Simulation summary

| compound | space group | functional | remark | result |
|---|---|---|---|---|
| In(SeO4)(OH) | #2 | r2SCAN, intrinsic part, bands filled at 300 K | - | intrinsic spin Hall conductivity calculated with r²SCAN 2 ħ/e S/cm; unconventional spin Hall conductivity (r²SCAN, spin polarisation along the spin flow) 0 ħ/e S/cm |
| Ca2CuNbO6 | #14 | r2SCAN | - | formation energy per atom -2.56 eV per atom |
| RaIrO3 | Pnma | r2SCAN | the magnetic order is undecided | maximum local magnetic moment 0.10 Bohr magnetons; volume magnetization μ_0M 0.04 T; absolute DOS spin polarization at E_F 26 %; FM stabilisation energy against the most favourable competing order 0.0 meV per magnetic atom |
| Zr6SiSb2 | #189 | r2SCAN | - | formation energy per atom -0.81 eV per atom |
| CaHf2N2 | #12 | r2SCAN | - | net spin moment 0.00 μ_B/atom |
| In3AlSe4 | #121 | r2SCAN+rVV10 | - | formation energy per atom -0.67 eV per atom |
| MgZnGaSbN4 | #7 | r2SCAN+rVV10 | - | net spin moment 0.00 μ_B/atom |
| HfTi2Al2N2 | #164 | r2SCAN | - | ρ 6.34 g/cm³; signed distance to the hull of all other phases (positive above) 176 meV per atom; E_coh 5.81 eV per atom; electronic DOS g(E_F) 0.52 per eV per atom |
| Li2HgCl4 | #65 | r2SCAN+rVV10 | - | bulk modulus B 28 GPa |
| Na13Nb4O17 | #2 | r2SCAN | the magnetic order is undecided | maximum local magnetic moment 0.84 Bohr magnetons |
| HgZn4Ga16Ge3As24 | #3 | r2SCAN | - | net spin moment 0.00 μ_B/atom |
| HfSn2O6 | #51 | r2SCAN | - | average volume per atom 12.3 A^3/atom |